Simulation summary

- the transition state for diffusion of F into the Si/Ti-terminated C54-TiSi2(131) surface, axes a < b < c, the most weakly bound atom of an adsorbed layer of 9.5 F atoms/nm² (7 per cell), with the others left on the surface, between its most stable site up to 2.15 Å deep and that 2.15 to 4.3 Å deep: rev-vdW-DF2 (remark: the saddle leads to a state with a displaced host atom) height h of F above the top atoms of the bare surface -3.52 angstrom, shortest F–Si distance 1.81 angstrom, shortest F–Ti distance 2.14 angstrom, distance between F and its nearest F neighbour in the adsorbed layer 5.33 angstrom, q<sub>Bader</sub>(F) -0.97 e